| compound | space group | system | method | remark | result |
|---|---|---|---|---|---|
| AlN | P63mc | recoiling N atom, wurtzite structure, bonded to 4 Al, 192-atom cell at 0 K, kicked along [-1 0.57 0.43 0.55], 33° from pointing at a bonded neighbour, on a line that passes 1.0 Å from the Al atom 1.6 Å ahead, one trajectory after a recoil of 20.6 eV | HSE06 on r²SCAN geometries | not checked against measurements | energy stored in the relaxed damage 9.32 eV |
| reaction Hf(N(CH3)2)2* + H* → Hf(N(CH3)2)* + HN(CH3)2* on Si-terminated HfSi(210) (axes b < c < a) | - | - | rev-vdW-DF2 | this method puts whole depositions too far uphill | reaction energy (each species adsorbed separately) 0.65 eV |
| monoclinic (P21/c) HfO2 with Al on 6.25% and Si on 3.12% of cation sites and compensating vacancies on 1.56% of O sites | - | σ = 0, single SQS configuration, Hf29Al2SiO63 | HSE06 | - | mean static permittivity (at fixed strain) 16.7; lowest principal static permittivity (at fixed strain) 14.4; middle principal static permittivity (at fixed strain) 17.0; highest principal static permittivity (at fixed strain) 18.8 |
| amorphous SiO2 with 4.1 OH per nm² | - | reaction [C11H19O2]* + Hf(NMe2)4 → NMe2* + [C11H19O2]Hf(NMe2)3 (Hf(NMe2)4 = tetrakis(dimethylamido)hafnium) at a full inhibitor layer of 2,2,6,6-tetramethyl-3,5-heptanedione (enol) (bound by Hthd + OH* → C11H19O2* + H2O; 1.4 per nm²), 1.45 nm² cell, gas at 10 Pa | transition-state theory on ωB97M-V//r²SCAN+rVV10 | not checked against measurements; a higher saddle may lie on the way; one patch of a glass that a learned potential made; the reference layer relaxed to a lower form; the slab has a lower form; with estimated vibrations | log10 of the rate constant of the reaction from the adsorbed state in s⁻¹ (250 °C) -20.7 |
| gaseous HfBr(NMe2)2⁺ | - | singlet, cation of: bromobis(dimethylamido)hafnium | ωB97X-D3(BJ) | - | Hf-Br distance 2.458 Å; shortest Hf-N distance (center to ligand) 1.949 Å; longest Hf-N distance (center to ligand) 1.962 Å; smallest Br-Hf-N angle 111 degrees; largest Br-Hf-N angle 113 degrees; N-Hf-N angle 111 degrees |
| amorphous InGaZnO4 quenched at 3 K/ps | - | Ga atom (bonded to 4 O; 3.53 Å from the defect) at an O vacancy holding one H (charge +1; as H on metal; the missing O was bonded to 2 In and 1 Ga; nearest metals Ga at 1.8 Å, In at 2.0 Å, In at 2.4 Å, Zn at 3.2 Å and Zn at 3.3 Å) | LAK on r²SCAN geometries | such values missed their lab check; a learned potential made the glass | quadrupole coupling C_Q of ⁷¹Ga 22.5 MHz |
| bare (0001) surface of β-Si3N4 | - | band of the C-H stretch of CH3 bonded to C (the 3rd highest in wavenumber of 3 such; one mode per cell) at the reacting site after the step Hf(NEtMe)4 → Hf(NEtMe)3* + NEtMe*, cell covering 1.5 square nanometres | rev-vdW-DF2 | not checked against measurements; the product may have lower forms | infrared intensity (per cell, field normal to the surface) 14 km/mol |
| gaseous SiCl2I⁻ | - | singlet, anion of: dichloroiodosilyl radical | ωB97X-D3(BJ) | - | Hirshfeld charge on the Si atom -0.04 e; Hirshfeld charge on each Cl atom -0.30 e; Hirshfeld charge on the I atom -0.36 e |
| amorphous mixed oxide of indium, gallium and zinc in the atomic proportions 1:3:2 | - | O atom (neighbours Ga at 1.81 Å (which has 4 O), Ga at 1.82 Å (3 O), Zn at 1.99 Å (5 O); 2.82 Å from the defect) at an O vacancy (charge +1; the missing O was bonded to 2 Ga and 1 Zn; nearest metals Ga at 1.8 Å, Ga at 1.9 Å, Zn at 2.7 Å, Ga at 3.5 Å and Zn at 3.6 Å) | LAK on r²SCAN geometries | a learned potential made the glass; this form is never the stable one in HSE06 | net s spin on the atom (in its PAW sphere) 0.004 electrons; net p spin on the atom (in its PAW sphere) 0.067 electrons |
| Ti2AlC | P6_3/mmc, hexagonal | silver-for-carbon substitution (AgC) | optB86b-vdW on r²SCAN geometries | not checked against measurements | solution energy (against bulk Ag and diamond) 4.44 eV |
| SiCl2I adsorbed on Si-terminated MnP-type RhSi(011) (axes b < a < c) | - | - | RPBE//rev-vdW-DF2 | the same calculation in rev-vdW-DF2 missed its lab check | formation energy (against HCl(g), SiH4(g), HI(g) and H2(g)) -2.42 eV |
| clean RuAl(110) surface | - | F atom (bonded to C; one of 2 alike) of intact adsorbed CF2, θ = 1.00 nm⁻² | r²SCAN on r²SCAN+rVV10 geometries | at best metastable, as a reacted form is lower | Bader charge of F (ground state) -0.68 e; Bader charge of F (with the core hole, counting its charge) -0.01 e; adsorbate's gain of Bader electrons with the core hole (which overstates the charge transfer) 0.65 |
| 2×1-reconstructed Si(100) slab with both atoms of every dimer singly Cl-terminated | - | S atom (bonded to 2 Si of the surface) of adsorbed atomic S, θ = 0.85 nm⁻² | r²SCAN on r²SCAN+rVV10 geometries | a bond of the surface opens | Bader charge of S (ground state) -1.27 e; Bader charge of S (with the core hole, counting its charge) -0.78 e; adsorbate's gain of Bader electrons with the core hole (which overstates the charge transfer) 0.51 |
| decomposition of adsorbed Al(acac)(N(CH3)2)2 to adsorbed Al(N(CH3)2)2 and adsorbed acetylacetonate on the Al/Ir-terminated (110) surface of IrAl | - | acac: acetylacetonate | r²SCAN+rVV10//rev-vdW-DF2 | this method puts whole depositions too far uphill | reaction energy (each species adsorbed separately) 0.36 eV |
| ion-pair production in the gas phase (e + IrOCl3 → IrCl3⁺ + O⁻ + e) | - | - | r²SCAN-D4//ωB97X-D3(BJ) | not checked against measurements; a ground state's spin is unsure | thermochemical threshold energy at 0 K 11.88 eV |
| pristine m-HfO2(-111) | - | ordered monolayer of the thiol C11H24S (R-SH → RS* + H*, R = undecyl, H* on a surface anion) | optB88-vdW on rev-vdW-DF2 geometries | this kind of calculation missed its lab check; at one density or more, protons moved, so the layer isn't quite the equation's product | packing density with the lowest energy per molecule (out of 2.29 and 4.58) 2.29 molecules/nm² |